compound; space group; system; theory; calculated band gap by G0W0 [eV]; observed
tetragonal bismuthyl chloride; P4/nmm; -; G0W0@r2SCAN; 4.02; band gap 3.3 eV
monoclinic TlSn₂F₅; P2₁/m; against: Si; G0W0@r2SCAN; 5.26; -
Pb2Ti7SnO20; Cmm2; -; G0W0@r2SCAN; 2.42; -
tetragonal BiAsO₄ (bismuth(III) arsenate); I4₁/a; -; G0W0@r2SCAN; 4.92; -
Li8HgCd3Cl16; Pm; -; G0W0@r2SCAN; 4.36; -
monoclinic TlBiCl₆; C2/m; -; G0W0@r2SCAN; 3.02; -
tetragonal TlMgGaS₄; I4̄; -; G0W0@r2SCAN; 3.10; -
monoclinic PbInF₇; P2₁; -; G0W0@r2SCAN; 5.60; -
monoclinic CdSb₂O₄; C2/m; -; G0W0@r2SCAN; 4.04; -
orthorhombic SrOsO₅; P2₁2₁2₁; -; G0W0@r2SCAN; 3.17; -
orthorhombic LiInF₄; Pbcn; -; G0W0@r2SCAN; 8.90; -
orthorhombic PbLaO₂Br; Cmcm; -; G0W0@r2SCAN; 4.38; -